DFT results

Calculations on the (100) surface of InPS2Se2 in C2 (14.7 Å film) with PBEsol yield a theoretical smallest direct gap of 1.698 eV. With HSEsol, we obtain for Zr3B4 in Immm a theoretical band gap of 0.00 eV. Calculations on substitutional Hf on the Zr site in ZrNiGa in P-62m (1 of 9 replaced) with N12 (remark: doubtful: it includes the strain energy of another functional's geometry) yield a substitution energy of 0.07 eV. Calculations on a neutral native Pt interstitial in SrPt3P in C2/m (vs. pure elements, 30 atoms/cell) with PBEsol yield a formation energy of 1.16 eV. Calculations on BiSb3Si6S18 in P3 with PET-MAD-S 1.6 (machine-learned potential) yield a bulk modulus of 19 GPa. With PBEsol, we obtain for CaCu2GaGe in Imm2 a lowest optical phonon at the zone centre (negative if imaginary) of 73.60 cm⁻¹. Calculations on the (001) face of SrLa4Se5 in I4/mmm (15.1-Å-thick slab) with PBEsol yield a density of states within about 0.2 eV of the Fermi level of 0.472 states/eV per atom. With HSE06, we obtain for Cu2CdGeTe4 in I-42m a theoretical gap between filled and empty levels of 0.685 eV.